DFT results

NH2/NH-terminated amorphous Si3N4 (4.3 NH2/nm², 4.3 NH/nm²), tricarbonyl(2,3-dimethylbutadiene)ruthenium adsorbed, surface cell area 1.16 nm²
functional: transition-state theory on r2SCAN+rVV10
remark: not checked against measurements; one patch of a glass that a learned potential made; the slab has a lower form
Arrhenius activation energy for molecular desorption (250 °C): 0.67 eV
log10(A_des / s⁻¹) for molecular desorption at 250 °C: 17.9
lg(k_des/s⁻¹), molecular desorption, T = 150 °C: 9.8
lg(k_des/s⁻¹), molecular desorption, T = 250 °C: 11.4
lg(k_des/s⁻¹), molecular desorption, T = 350 °C: 12.4
lg(k_des/s⁻¹), molecular desorption, T = 450 °C: 13.2